{"compound": "t-ZrO₂ (101)/trigonal SrZn₂As₂ (0001)", "method": "r2SCAN+rVV10 with HSE06 band edges", "ΔEv (ZrO₂ relative to SrZn₂As₂) [eV]": -3.92, "ΔEc (ZrO₂ relative to SrZn₂As₂) [eV]": 0.681}
{"compound": "tetragonal In₂S₃ (001)/trigonal AgScSe₂ (101̄4)", "method": "r2SCAN+rVV10 with HSE06 band edges", "ΔEv (In₂S₃ relative to AgScSe₂) [eV]": -1.42, "ΔEc (In₂S₃ relative to AgScSe₂) [eV]": -0.835}
{"compound": "orthorhombic Ag₃PS₄ (010)/rhombohedral NaErS₂ (0001)", "method": "r2SCAN+rVV10 with HSE06 band edges", "remark": "4f levels left out", "ΔEv (Ag₃PS₄ relative to NaErS₂) [eV]": 0.366, "ΔEc (Ag₃PS₄ relative to NaErS₂) [eV]": -0.476}
{"compound": "hexagonal BN (0001)/layered LiNbO₂ (0001)", "method": "r2SCAN+rVV10 with HSE06 band edges", "ΔEv (BN relative to LiNbO₂) [eV]": -5.08, "ΔEc (BN relative to LiNbO₂) [eV]": -1.92}
{"compound": "t-ZrO₂ (001)/SiO₂ (110) (I4̄2d)", "method": "r2SCAN+rVV10 with HSE06 band edges", "ΔEv (ZrO₂ relative to SiO₂) [eV]": 0.821, "ΔEc (ZrO₂ relative to SiO₂) [eV]": -1.31}
{"compound": "cubic Cs₂TeBr₆ (100)/cubic Co₃O₄ (100)", "method": "r2SCAN+rVV10 with HSE06 band edges", "ΔEv (Cs₂TeBr₆ relative to Co₃O₄) [eV]": -0.0223, "ΔEc (Cs₂TeBr₆ relative to Co₃O₄) [eV]": -0.786}
{"compound": "Fdd2 Sr3As4(110) on Pm-3m BaSnO3(100)", "method": "r2SCAN+rVV10 with HSE06 band edges", "ΔEv (Sr₃As₄ relative to BaSnO₃) [eV]": 2.84, "ΔEc (Sr₃As₄ relative to BaSnO₃) [eV]": 1.39}
{"compound": "trigonal CaMg₂As₂ (0001)/tetragonal CuGaS₂ (110)", "method": "r2SCAN+rVV10 with HSE06 band edges", "ΔEv (CaMg₂As₂ relative to CuGaS₂) [eV]": 0.189, "ΔEc (CaMg₂As₂ relative to CuGaS₂) [eV]": -0.152}
{"compound": "orthorhombic Ca₃VN₃ (010)/cubic Si (111)", "method": "r2SCAN+rVV10 with HSE06 band edges", "ΔEv (Ca₃VN₃ relative to Si) [eV]": -0.663, "ΔEc (Ca₃VN₃ relative to Si) [eV]": 0.129}
{"compound": "cubic NaCl (100)/hexagonal MoSe₂ (0001)", "method": "r2SCAN+rVV10 with HSE06 band edges", "ΔEv (NaCl relative to MoSe₂) [eV]": -2.22, "ΔEc (NaCl relative to MoSe₂) [eV]": 3.06}
{"compound": "cubic ScAuSn (110)/tetragonal CuGaSe₂ (110)", "method": "r2SCAN+rVV10 with HSE06 band edges", "ΔEv (ScAuSn relative to CuGaSe₂) [eV]": 0.990, "ΔEc (ScAuSn relative to CuGaSe₂) [eV]": -0.219}
{"compound": "F-43m NbRuSb(100) on Fd-3m Si(100), fit 2", "method": "r2SCAN+rVV10 with HSE06 band edges", "ΔEv (NbRuSb relative to Si) [eV]": -0.231, "ΔEc (NbRuSb relative to Si) [eV]": -0.354}
{"compound": "cubic RuTe₂ (110)/zinc-blende BN (110)", "method": "r2SCAN+rVV10 with HSE06 band edges", "ΔEv (RuTe₂ relative to BN) [eV]": 2.10, "ΔEc (RuTe₂ relative to BN) [eV]": -2.99}
{"compound": "C2/m As2Te3(100) on F-43m ZnS(110), fit 2", "method": "r2SCAN+rVV10 with HSE06 band edges", "ΔEv (As₂Te₃ relative to ZnS) [eV]": 1.27, "ΔEc (As₂Te₃ relative to ZnS) [eV]": -1.47}
{"compound": "C2/m Al2O3(100) on I4mm Pb2ZrTiO6(110) [perovskite (100)]", "method": "r2SCAN+rVV10 with HSE06 band edges", "ΔEv (Al₂O₃ relative to Pb₂ZrTiO₆) [eV]": -0.760}
{"compound": "cubic ZnSe (110)/tetragonal InGaSb₂ (100) [zincblende (110)]", "method": "r2SCAN+rVV10 with HSE06 band edges", "ΔEv (ZnSe relative to InGaSb₂) [eV]": -1.28}